Compound	Symmetry	System	Method	Remark	Result
FeCoP	Pnma	-	DFT-PBE	-	heat of formation -0.56 eV atom⁻¹
GaAl$_{2}$N$_{3}$	Cm	(010) plane strained biaxially by +1.5%	DFT (LDA)	-	electron effective mass 0.27 m_e
Al$_{8}$Se$_{5}$S$_{3}$	P3m1	-	PBEsol+D3	-	theoretical band gap 1.10 eV
Sn$_{2}$PbSi	Pmm2	-	DFT-PBEsol	doubtful	DOS near E$_{F}$ (about ±0.2 eV) 0.109 states/eV per atom